r2SCAN+rVV10 run on Si0.77Mg0.23O0.423N0.898 glass (remark: a learned potential made the glass) finished: high-frequency dielectric constant = 3.55, static dielectric constant ε0 = 8.67